product complex (PC) for the silylation In(CH$_3$)$_3$(g) + Si$_2$Cl$_6$(g) → In(SiCl$_3$)(CH$_3$)$_2$(g) + SiCl$_3$CH$_3$(g), 2S+1 = 1; ωB97X-D3(BJ); Si–C distance (bond formed in the reaction): 1.83 Å; Mayer bond index of the Si-C bond that the reaction creates: 1.20
gas-phase ligand exchange between SiBr$_4$ and Ga(CH$_3$)$_3$ to form SiBr$_3$CH$_3$ and Ga(CH$_3$)$_2$Br; ωB97X-D3(BJ); length of the new silicon–carbon bond in the first reaction product: 1.84 Å; Mayer bond index for the Si-C bond formed in the first product: 1.20; net atomic charge of Si in the first product by Hirshfeld partitioning: 0.30 e; Ga-Br distance (new bond, second product): 2.31 Å; MBO of the newly formed Ga–Br bond in product 2: 1.02; partial atomic charge of gallium in the second product (Hirshfeld method): 0.50 e
the reactant complex of the gas-phase ligand exchange SiH2(CH3)(N(CH3)2) + BH3 → SiH3N(CH3)2 + BH2CH3, singlet; ωB97X-D3(BJ); Si–C distance (bond broken in the reaction): 1.85 Å; Si-C MBO (bond broken on reaction): 1.15; B–H distance (bond broken in the reaction): 1.22 Å; B-H MBO (bond broken on reaction): 0.94; Si–H distance (bond formed in the reaction): 2.75 Å; Mayer bond index of the Si-H bond that the reaction creates: 0.00
transition state for the gas-phase ligand-exchange reaction TaH(CH$_3$)$_2$Cl$_2$ + SiH$_4$ → TaH$_2$(CH$_3$)Cl$_2$ + SiH$_3$CH$_3$, S = 0 pathway; ωB97X-D3(BJ); length of the forming Si–C bond: 2.21 Å; Si–C Mayer bond order (forming bond): 0.56
second transition state in the aqueous cleavage of the Si-C bond of Si(OH)3-C6H5 (a cluster model of a low-k film, as made or after a plasma) by OH⁻, 3 further explicit waters, etchant at 1 mol/L, associative path; at this point: Si-C breaks and H transfer; B3LYP-D4/C-PCM; distance between the central Si and the leaving C: 2.718 Å; magnitude of the imaginary frequency ν‡: 272 cm⁻¹